Computed values

AlZr$_4$C$_2$Sb (space group P$\bar{6}$m2, hexagonal) by SOGGA (remark: doubtful: it includes the strain energy of another functional's geometry) => formation energy per atom -0.79 eV/atom
Al$_5$Co$_2$Hf (space group I4/mmm, tetragonal) by DFT (PBEsol) => formation energy per atom -0.52 eV/atom
Bi$_2$Sb$_4$STe$_8$ (space group Cm, monoclinic) by r2SCAN+rVV10 => formation energy per atom -0.19 eV/atom
Al$_2$PtBa (space group R3m, rhombohedral) by SevenNet-0 (machine-learned potential) => formation energy per atom -0.80 eV/atom
Ga$_2$CdGeO$_6$ (space group C2/c, monoclinic) by DFT (PBEsol) => formation energy per atom -1.69 eV/atom
Ir$_4$CrV$_3$Ti$_8$ (space group Pm$\bar{3}$m, cubic) by DFT (PBEsol) => formation energy per atom -0.55 eV/atom
PdNb$_2$S$_6$ (space group C2/m, monoclinic) by HSE06+D3(BJ) => formation energy per atom -1.05 eV/atom
GaB4As4Sb (space group I-4) by DFT (r2SCAN) => formation energy per atom -0.01 eV/atom